DFT results

formula & space group & case & functional & remark & result \\
\hline
AsCaCu & No. 194 & (10$\bar{1}$1) surface, terminated by a half layer of Ca over Cu, from the bulk band edges & DFT-r2SCAN & - & conduction band minimum below the vacuum level 2.19 eV \\
Ir$_2$P$_2$Sr & No. 154 & (10$\bar{1}$0) surface, terminated by P over IrP, from the bulk band edges & DFT-r2SCAN & - & conduction band minimum below the vacuum level 4.19 eV \\
stannite-type Cu$_2$FeSe$_4$Sn & - & (110) surface, terminated by a half layer of Se over 2 Cu, from the bulk band edges & DFT-HSE06 & - & ionization potential (IP) 5.79 eV \\
C-type O$_3$Y$_2$ & - & Ge$_\text{Y}$–F$_\text{O}$ pair & DFT-HSE06 & - & E$_b$ (Fermi level at the host's own trapped hole's level, positive means attraction) 0.26 eV; E$_b$ (E$_F$ = E$_v$ + E$_g$/2, positive means attraction) 0.26 eV; E$_b$ (neutral defects, positive means attraction) 3.02 eV \\
alpha-GaN & - & H$_\text{i}$–In$_\text{Ga}$ pair & DFT-r2SCAN & - & E$_b$ ((In$_\text{Ga}$-H$_\text{i}$)$^{+}$ from In$_\text{Ga}^{0}$ + H$_\text{i}^{+}$, positive means attraction) 0.17 eV; E$_b$ ((In$_\text{Ga}$-H$_\text{i}$)$^{-}$ from In$_\text{Ga}^{0}$ + H$_\text{i}^{-}$, positive means attraction) 0.17 eV \\
Ba3ZrSn2O9 & P-3m1 & (01-11) surface, ending in Ba3O3 over ZrSn2O6, from the bulk band edges & DFT-HSE06 & - & ionization potential (IP) 4.77 eV \\
O$_4$WZn$_2$ & No. 15 & Li$_\text{Zn}$ & r2SCAN with HSE06 band edges & - & charge-state transition level (+/-) referenced to the VBM 0.90 eV; charge-state transition level (+/-) under the CBM 0.97 eV \\
Ca$_2$Li$_4$MgN$_6$Si$_2$ & No. 12 & V$_\text{N}$, Wyckoff position 8j (0.18, 0.14, 0.25) & r2SCAN with HSE06 band edges & further charges may be stable & full width at half maximum of the emission band at room temperature for electron capture at charge +2 0.64 eV \\